| Compound | Symmetry | Case | Functional | Surface energy γ [J/m2] |
|---|---|---|---|---|
| (010) ordered PbS0.2Se0.4Te0.4 surface | I4mm | slab thickness = 9.3 Å | DFT-r2SCAN | 0.22 |
| Mg4ZnIn5 | P-1 | (001) surface, 13.5 Å film | r2SCAN+D3(BJ)-ATM | 0.75 |